First-principles data

Ag1 Ca1 H6 Rh1 (#216), Na_Ca, sublattice concentration 1/8 | r²SCAN | substitutional energy: 3.80 eV
Te3 Zr1 (#11) | HSE06+D3(BJ) | theoretical band gap Eg: 0.00 eV; vs experimental value: band gap 0 eV (monoclinic, a metal, no gap)
scheelite-type ZrGeO4, Ni_Ge, sublattice concentration 1/4 | AM05+U | net spin magnetization integrated over the cell: 3.965 μ_B | largest local magnetic moment (spin contribution): 2.073 μ_B
Cu4 Mn1 Zr1 (#216) | HSEsol | average DOS within approximately ±0.4 eV of the Fermi level: 0.438 states/eV per atom | spin polarisation in the vicinity of the Fermi level: -23.80 % | largest local magnetic moment (spin contribution): 4.419 μ_B
Cd1 Se1 Te2 Zn2 (1 0 0) surface (#119), 4.3 Å slab | PBEsol+D3 | EA: 3.24 eV
La3 Ni1 Si3 (0 1 0) surface (#44), 6.5 Å slab | r²SCAN | surface formation energy: 1.41 J/m^2
Al6 La1 Mn2 Y1 (#225) | HSE06 (remark: doubtful: it includes the strain energy of another functional's geometry) | energy relative to the composition-weighted average of LaMnAl3 and YMnAl3 in their Pm-3m forms: 3.328 meV atom⁻¹
B6 Mg1 Sc2 (10-10) surface (#191), 4.7 Å slab | HSE06 (remark: doubtful: it includes the strain energy of another functional's geometry) | surface formation energy: 3.29 J/m^2
stannite Cu2ZnSiTe4 (#121) | HISS | theoretical width of the largest electronic gap close to EF: 1.508 eV | theoretical ε(lowest unoccupied) − ε(highest occupied): 1.508 eV; vs experimental value: band gap 1.47 eV (stannite, 300 K, direct)
O1 Ti1 Zr3 (#221), V_Ti (q = 0), 35-atom simulation cell | HSE06 | average DOS within approximately ±0.4 eV of the Fermi level: 0.656 states/eV per atom
ThOI2 (R3m), neutral O vacancy, 28-atom cell | HSE06+D3(BJ) | theoretical width of the largest electronic gap close to EF: 1.666 eV | theoretical ε(lowest unoccupied) − ε(highest occupied): 1.012 eV
Hf3 Se3 Te5 Zr1 (#156), Bi_Te (site 1 of 5), sublattice concentration 1/20 | optB88-vdW | average DOS within approximately ±0.4 eV of the Fermi level: 0.229 states/eV per atom